Simulation summary

[PBEsol ΔSCF on r²SCAN+rVV10 geometries] SiO2(101) (α-cristobalite, single SiOH: 4.9 nm⁻²), C atom (bonded to 3 H and C; one of 3 alike) of intact adsorbed Y(MeCp)3, coverage 0.61 × 10¹⁴ cm⁻² (remark: not checked against measurements): core-level C 1s binding-energy shift (relative to C bonded to 3 H and C in gaseous Y(MeCp)3) = -0.46 eV